We ran r2SCAN with HSE06 band edges on a missing K atom in K3N11P6 [#213] (site 4a at 0.38 0.38 0.38, in equilibrium with the phases into which the crystal would decompose) (remark: further charges may be stable) and found that its defect formation enthalpy with the Fermi energy at midgap is 1.05 eV. When a Sr-on-Rb substitution in F6PdRb2 [#225] (in the growth that favours it most) is calculated with r2SCAN with HSE06 band edges (remark: further charges may be stable; Its formation energy is below zero at every Fermi level, so either the crystal takes up this defect in bulk, or a competing phase that would limit it isn't listed), the defect formation enthalpy with the Fermi energy at midgap is -0.12 eV.